Calculated properties

## MgCd2Zn2Te5 (R3m)
DFT (r2SCAN) results
hole effective mass mh* harmonically averaged over directions: 0.306 mₑ

## matlockite-type SrFI, free-standing 2D crystal, 1 layer thick
PBE+D3(BJ) results
remark: doubtful
hole effective mass mh* harmonically averaged over directions: 0.804 mₑ